First-principles data

AM05 run on tetragonal RhPd8 [I4/mmm, No. 139] finished: average DOS within approximately ±0.4 eV of the Fermi level = 1.820 states/eV per atom